Simulation summary

Crystal	Space group	Case	Method	Result
monoclinic ThB2P2O10	Cc	-	DFT-r2SCAN	calculated minimum vertical gap between the valence and conduction bands 5.65 eV
tetragonal ZrSn2O6	P42/mnm	-	DFT-r2SCAN	theoretical density 6.33 g/cm^3; decomposition energy ΔEd (compound minus competing phases) 47 meV atom⁻¹; cohesive energy 5.70 eV per atom
K2Te3	Immm	-	DFT-r2SCAN	formation energy -0.9 eV per atom
trigonal Ca4Ni3Ge	P-3m1	-	a learned potential, which relaxed it where DFT didn't	MLIP equilibrium volume V0 23.84 Å³/atom; MLFF formation energy at the MLFF-optimized geometry -0.133 eV per atom; MLIP hull distance at the MLIP-optimized geometry 189 meV atom⁻¹
cubic CaPtBi	F-43m	-	r2SCAN+rVV10	theoretical density 9.73 g/cm^3; decomposition energy ΔEd (compound minus competing phases) 46 meV atom⁻¹; cohesive energy 4.44 eV per atom; DOS at the Fermi level 0.63 per eV per atom
fluorite-type SrBr2	-	-	DFT-HSE06	calculated minimum vertical gap between the valence and conduction bands 5.62 eV
monoclinic Y3CuO6	C2/m	-	r2SCAN+rVV10	theoretical density 5.22 g/cm^3; decomposition energy ΔEd (compound minus competing phases) 57 meV atom⁻¹; cohesive energy 6.51 eV per atom
defect chalcopyrite ZnAl2Te4	-	carriers: electrons	a calculation of masses (PBEsol's bands fitted to HSE06's, with spin-orbit coupling)	min[E_CB2(k) − E_CB1(k)] for k near the CBM (HSE06) 0.19 eV; smallest HSE06 direct gap between the first and second conduction bands near the band edge (up to 5 eV) 0.19 eV